First-principles data

1. TlTaPS5 (space group C2/m): r²SCAN+rVV10 band centre from the valence band top (filled shells, S 3p) -3.49 eV
2. Y<sub>2</sub>Pd<sub>9</sub>Sb<sub>3</sub> (yttrium palladium antimonide) (space group No. 15): r²SCAN states at Fermi level with spin-orbit coupling 0.38 per eV per atom
3. intermetallic Tm<sub>5</sub>Ir<sub>3</sub> (space group No. 193): r²SCAN mean Bader charge (Tm) 1.43 e, mean Bader charge (Ir) -2.39 e
4. La<sub>2</sub>Ni<sub>4</sub>SnAs<sub>3</sub> (lanthanum nickel tin arsenide) (space group No. 115): r²SCAN electrons per atom (filled shells, As 4p) 3.7, band centre from the Fermi level (filled shells, As 4p) -4.03 eV